## TiSn2NbSe8 (P3m1), -3% biaxial strain in the (0001) plane
HSE06+D3(BJ) results
electronic density of states near the Fermi level (within about 0.4 eV): 0.186 states/eV per atom
strain energy: 21.80 meV atom⁻¹
⟨σ∥⟩ (tension positive): -5.393 GPa

## MnPd5As (#123), -3% biaxial strain in the (001) plane, other dimensions held
v2-sregTM results
remark: not the ground state
electronic density of states near the Fermi level (within about 0.4 eV): 0.383 states/eV per atom
largest local spin magnetic moment μ_spin: 3.962 μB

## SnGeSi7C3 (#8), -1.5% biaxial strain in the (001) plane
PBEsol results
electronic density of states near the Fermi level (within about 0.4 eV): 0.210 states/eV per atom
strain energy: 4.594 meV atom⁻¹
⟨σ∥⟩ (tension positive): -3.058 GPa

## Au6Sn2Bi3Sb (#38), -0.8% uniaxial strain along [001]
HSE06 results
electronic density of states near the Fermi level (within about 0.4 eV): 0.364 states/eV per atom
strain energy: 0.532 meV atom⁻¹
longitudinal stress in uniaxial tension (+) or compression (−): -0.758 GPa

## cubic PdSe2, at 2 GPa
r²SCAN results
electronic density of states near the Fermi level (within about 0.4 eV): 0.535 states/eV per atom

## Ba7ScBi2O2 (#139)
PBEsol results
electronic density of states near the Fermi level (within about 0.4 eV): 0.842 states/eV per atom

## Ga8Si3GeO4 (#5), -3% biaxial strain in the (100) plane
PBEsol results
electronic density of states near the Fermi level (within about 0.4 eV): 0.081 states/eV per atom
strain energy: 15.32 meV atom⁻¹
⟨σ∥⟩ (tension positive): -4.862 GPa

## HfZr2Pd4Ge2Si2 (#71)
HSE06 results
electronic density of states near the Fermi level (within about 0.4 eV): 0.241 states/eV per atom

## Cu4Cd3PbBi4 (#215)
PBEsol+D3(BJ) results
electronic density of states near the Fermi level (within about 0.4 eV): 0.351 states/eV per atom

## MnPd11 (#71), +0.8% biaxial strain in the (001) plane
PBEsol results
remark: not the ground state
electronic density of states near the Fermi level (within about 0.4 eV): 1.460 states/eV per atom
spin polarization near the Fermi level: 8.33 %
largest local spin magnetic moment μ_spin: 3.895 μB
strain energy: 0.877 meV atom⁻¹
⟨σ∥⟩ (tension positive): 1.231 GPa

## BaFePtP2 (#22), -4.5% uniaxial strain along [110]
HSE06 results
remark: doubtful: it relaxed to a cell whose proportions differ from the given one's by over 8%
electronic density of states near the Fermi level (within about 0.4 eV): 0.386 states/eV per atom
largest local spin magnetic moment μ_spin: 3.229 μB
strain energy: 9.171 meV atom⁻¹
longitudinal stress in uniaxial tension (+) or compression (−): -2.957 GPa

## AlGa3Sn4Te4 (#6)
rVV10 results
electronic density of states near the Fermi level (within about 0.4 eV): 0.173 states/eV per atom

## Hf2NbNi4Ge4 (#71)
HSE06 results
electronic density of states near the Fermi level (within about 0.4 eV): 0.339 states/eV per atom

## RbCoF3 (#123)
SCAN results
remark: doubtful: the run may have ended in a false, metastable or unconverged electronic or spin state
electronic density of states near the Fermi level (within about 0.4 eV): 0.715 states/eV per atom
largest local spin magnetic moment μ_spin: 2.740 μB
observed: RbCoF3 (phase not stated): ordered moment = 3 μB (for Co, 4.2 K)

## Fe3CoPtNi7 (Pmm2)
MS-B86bl results
electronic density of states near the Fermi level (within about 0.4 eV): 0.604 states/eV per atom
spin polarization near the Fermi level: -46.93 %
largest local spin magnetic moment μ_spin: 3.111 μB

## VAu2 (#63), -1.5% uniaxial strain along [100]
PBEsol results
electronic density of states near the Fermi level (within about 0.4 eV): 0.929 states/eV per atom
largest local spin magnetic moment μ_spin: 1.839 μB
strain energy: 2.168 meV atom⁻¹
longitudinal stress in uniaxial tension (+) or compression (−): -3.111 GPa

## CsCrS2 (#71), spins ferromagnetic
r²SCAN results
electronic density of states near the Fermi level (within about 0.4 eV): 0.413 states/eV per atom
spin polarization near the Fermi level: 99.98 %
largest local spin magnetic moment μ_spin: 3.022 μB

## Ca4Ir4Si3Ge (#146)
r²SCAN results
electronic density of states near the Fermi level (within about 0.4 eV): 0.533 states/eV per atom

## Pd8Zn2Sb (#12)
WC results
electronic density of states near the Fermi level (within about 0.4 eV): 0.466 states/eV per atom

## Ga5AlN3As3 (#8), on the lattice of Ga5AlN3P3
r²SCAN results
electronic density of states near the Fermi level (within about 0.4 eV): 0.033 states/eV per atom

## Sn2Re2Se5Te3 (#156), at 2 GPa
r²SCAN results
remark: doubtful: the average over energy may be far from the value at the Fermi level itself, and can even change the other way
electronic density of states near the Fermi level (within about 0.4 eV): 0.525 states/eV per atom

## HfZr2NbO8 (#139)
mBEEF results
electronic density of states near the Fermi level (within about 0.4 eV): 0.401 states/eV per atom

## Nb3VCr2Co2 (Cmmm)
PBEsol results
electronic density of states near the Fermi level (within about 0.4 eV): 0.963 states/eV per atom
modulus of rigidity (Hill average): 55.00 GPa
Hill-averaged Young's modulus: 152.6 GPa
max. Γ phonon freq. (computed cell): 304.6 cm⁻¹
total energy with respect to the I4mm-ordered phase: -31.30 meV atom⁻¹
VRH Poisson's ratio: 0.387

## Co8TiMn3Ga4 (#221)
LDA results
electronic density of states near the Fermi level (within about 0.4 eV): 0.640 states/eV per atom
spin polarization near the Fermi level: 56.14 %
largest local spin magnetic moment μ_spin: 2.681 μB